Simulation summary

Within r²SCAN, the (1 0 2) surface plane of Cd4PoSe3 (I-42m) is found to have a surface formation energy of 0.30 J m⁻².
Within r2SCAN+rVV10, the (001) surface of Cs2Pt2In (Immm) is found to have a surface formation energy of 0.22 J m⁻².
Within r²SCAN, the (2 1 0) surface plane of Y3Pd2 (P4/mbm) is found to have a surface formation energy of 1.12 J m⁻².
The (0 1 -1) surface plane of Bi12RhTa2ReO28 (P1) was studied in r²SCAN, where its surface formation energy equals 0.58 J m⁻².
Within PBEsol, the (01-13) surface of Ti2Al2N (P-3m1) is found to have a surface formation energy of 1.44 J m⁻².
The (0001) surface of TaW3N6 (P63/mcm) was studied in r²SCAN, where its surface formation energy equals 2.45 J m⁻².
Within r²SCAN, the (0 0 1) surface plane of orthorhombic SiP2 (Pnma) is found to have a surface formation energy of 0.05 J m⁻².
The (1 0 1) surface plane of KPb12MoS14 (P1) was studied in r2SCAN+rVV10, where its surface formation energy equals 0.46 J m⁻².
Within r²SCAN, the (0 1 1) surface plane of Ba3SnS5 (Pnma) is found to have a surface formation energy of 0.34 J m⁻².
The (1 1 3) surface plane of Ni6PdSi (P4/mmm) was studied in r²SCAN, where its surface formation energy equals 2.04 J m⁻².
Within r²SCAN, the (100) surface of Zr15WO9N16 (P1) is found to have a surface formation energy of 1.42 J m⁻².
The (1 1 0) surface plane of CaYO(BO3) (Pnma) was studied in r²SCAN, where its surface formation energy equals 0.91 J m⁻².